{"formula": "Co3Si", "sg": "I4/mmm", "case": "(100) surface, 7.1 Å film", "xc": "BLYP", "total magnetic moment per atom [Bohr magnetons per atom]": 0.82}